Simulation summary

Calculations on yellow TlI with G₀W₀@r2SCAN (with r2SCAN's spin-orbit coupling added) yield a computed smallest direct gap from G0W0 with spin-orbit coupling of 2.90 eV and a computed difference between the direct and fundamental band gaps (G0W0+SOC) of 0.08 eV.

Calculations on Bi2S3 [R-3m] with r2SCAN, of the electrons alone, at long wavelengths yield a birefringence Δn of 0.867 and a refractive index n of 3.429.

Calculations on Ag$_2$WS$_4$ [I-42m] with DFT (r2SCAN) yield a total magnetic moment per atom of 0.00 μ_B/atom.

Calculations on CeRuGa$_2$ [Cmcm] with DFT (PBE) yield a total magnetic moment per atom of 0.00 μ_B/atom.

Calculations on CaSc2TlC [P4/mmm] with DFT (r2SCAN) yield a formation energy of -0.46 eV atom⁻¹.

Calculations on SrAl$_4$O$_7$ [C2/c] (gap: G0W0) with the Bethe-Salpeter equation (on r2SCAN's bands) yield an E$_b$^BSE (lowest singlet exciton) of 0.714 eV, a splitting between the lowest singlet and the lowest bright exciton of 0.000 meV, an energy spacing from the lowest singlet exciton (S$_1$) to the first nondark one of 0.000 meV, a total oscillator strength of the lowest bright exciton of 0.27 per nm³, a polarization-maximized oscillator strength of the lowest bright excitonic transition of 0.8 per nm³ and an exciton singlet–triplet splitting of 55.9 meV.

With DFT (r2SCAN), we obtain for double perovskite Ba$_2$ScTaO$_6$ [Fm-3m] (temperature: 300) a lattice contribution to the thermal conductivity at 300 K, maximized over direction (Boltzmann equation, r2SCAN functional) of 7.82 W/m·K, a directionally averaged lattice thermal conductivity κ$_l$ at 300 K for a monoisotopic composition (Peierls–Boltzmann equation, r2SCAN) of 7.85 W/m·K, a four-phonon scattering fraction for heat-carrying modes at 300 K from the Boltzmann transport equation with r2SCAN of 8 %, a Λ at κ$_{cum}$/κ$_L$ = 0.5 (r2SCAN phonon BTE, 300 K) of 23.3 nm, an a-axis lattice thermal conductivity at 300 K (r2SCAN, phonon BTE) of 7.82 W/m·K and a lattice thermal cond. κ$_{latt}$ ∥ b (T = 300 K, r2SCAN, Boltzmann eq.) of 7.82 W/m·K.

Calculations on CsAgF$_6$ [R-3] with DFT (r2SCAN) yield a formation energy of -1.50 eV atom⁻¹.

With r2SCAN+rVV10, we obtain for PbBiTe [P3m1] a V/N of 33.0 Å^3/atom.

Calculations on Mo$_3$Mn [Pm-3n] with DFT (r2SCAN) yield a formation energy of 0.06 eV atom⁻¹.

With strained cells' levels (r2SCAN, without spin-orbit coupling), we obtain for calcite-type InBO$_3$ [R-3c] (temperature: 300, bands: hse06, carriers: holes, doping: 19) a DP constant for holes of 1.2 eV.

With hybrid DFT (HSE06), we obtain for IrSCl [Pmmn] a computed smallest direct band-gap energy E$_g$,dir of 1.23 eV.

With r2SCAN+rVV10, we obtain for NaScO$_2$ [Cmme] a D$_{calc}$ of 3.68 g cm⁻³, an energy relative to competing phases of 23 meV per atom and an E$_{coh}$ of 5.90 eV atom⁻¹.

Calculations on PtGeS [Pca21] with r2SCAN with spin-orbit coupling yield a VBM spin splitting (r2SCAN) of 32 meV, a r2SCAN spin splitting at the conduction band minimum of 74 meV and a ΔE$_{valley}$ (VBM, r2SCAN) of 0.000 meV.

Calculations on Cs$_2$HfOSe$_2$ [Cmcm] with r2SCAN+rVV10 yield a formation energy of -1.96 eV atom⁻¹.

Calculations on SnNi2Tb [Fm-3m] with PBEsol, quasi-harmonic to first order yield a mean linear thermal expansivity at 300 K calculated with the PBEsol functional of 17.5 ppm/K, an average linear thermal expansion coefficient from 300 to 1000 K calculated with PBEsol of 18.0 ppm/K, a GGA-PBEsol mean Grüneisen coefficient at 300 K of 2.61 and an isochoric thermal pressure coefficient at 300 K calculated with the PBEsol functional of 6.52 MPa/K.

Calculations on YbSnAs [P4/nmm] with DFT (r2SCAN) yield a formation energy of -0.91 eV atom⁻¹.

With r2SCAN+rVV10, we obtain for MgTlAs [F-43m] a lowest optical phonon frequency of 68 cm^-1 and a maximum zone-center phonon frequency with LO-TO splitting of 222 cm^-1.

In the lab, Sc2(SO4)3 (R-3) shows a density of 2.579 g/cm³. With r2SCAN+rVV10, we obtain for Sc$_2$(SO$_4$)$_3$ [R-3c] a D$_{calc}$ of 2.55 g cm⁻³, an energy relative to competing phases of -307 meV per atom and an E$_{coh}$ of 5.33 eV atom⁻¹.

Calculations on defect chalcopyrite HgGa$_2$Se$_4$ with r2SCAN+rVV10 yield a conduction-band effective mass of 0.15 mₑ.

With r2SCAN+rVV10, we obtain for Zn$_2$SbP$_2$I [C2/c] a V/N of 23.5 Å^3/atom.

With Boltzmann equation in PET-MAD, on a structure that the potential relaxed and DFT didn't, we obtain for SrGa$_2$GeO$_6$ [Cmcm] (temperature: 300) a MLIP-BTE ⟨κ$_{lat}$⟩ at 300 K of 10.01 W/m·K, a BTE-calculated κ$_{latt}$ in the direction of easiest heat flow at 300 K (ML interatomic potential) of 11.95 W/m·K, a lattice thermal conductivity along the least conductive direction at 300 K (BTE, machine-learned potential) of 6.33 W/m·K, a MLIP-based Boltzmann-transport lattice thermal conductivity anisotropy (highest/lowest direction) at 300 K of 1.89, a direction-averaged LTC in the isotopically pure limit at 300 K (MLP-based phonon BTE) of 10.12 W/m·K and an avg. phonon linewidth/frequency (300 K, BTE, ML potential) of 1.8 %.

With r2SCAN+rVV10, we obtain for LiGaPo$_2$ [P-4m2] a D$_{calc}$ of 6.42 g cm⁻³ and an E$_{coh}$ of 2.84 eV atom⁻¹.

Experimentally, Ba2SrUO6 (perovskite type) has a formation enthalpy of -3257.3 kJ/mol (298.15 K, solution calorimetry). With DFT (PBEsol), we obtain for Ba$_2$SrUO$_6$ [R-3] a formation energy of -3.13 eV atom⁻¹.

Calculations on HgGaBSe4 [Pc] with r2SCAN+rVV10 yield a formation energy of -0.39 eV atom⁻¹.

With DFT (PBEsol), we obtain for YRh$_2$Si$_2$ [I4/mmm] a ρ(300 K) for 8 nm × 8 nm wire of 21.6 uOhm cm.

Calculations on Rh$_2$IrSn$_3$ [Amm2] with DFT (r2SCAN) yield a V/N of 19.6 Å^3/atom.

With PET-MAD, by classical dynamics at 300 K, we obtain for Al$_4$CO$_4$ [Cmc2$_1$] (temperature: 1600) a linear thermal expansion coefficient at 300 K from molecular dynamics with a universal interatomic potential of 5.0 ppm/K.

Calculations on (NF4)(BF4) [P-43m] with optB86b-vdW yield a formation energy of -1.51 eV atom⁻¹.

Calculations on Th$_3$C$_2$As [P-3m1] (wavelength: 633, thickness: 10) with DFT (PBEsol) yield a minimum plasma energy over polarizations of 1.58 eV, a median-to-maximum ratio of the plasma frequencies along the three principal axes of 1, an optical reflectance for 633 nm light of 41 %, a LSPR quality factor −ε′/ε″ (λ = 633 nm) of 0.00, a L* value of 69 and an a* of 0.00.

With DFT (PBEsol), we obtain for AcYCs2O4 [P3m1] a formation energy of -2.57 eV atom⁻¹.

With r2SCAN+D4, we obtain for TaNbO$_5$ [P-1] (remark: without LO-TO splitting) a maximum zone-center phonon frequency (no LO-TO splitting) of 949 cm^-1.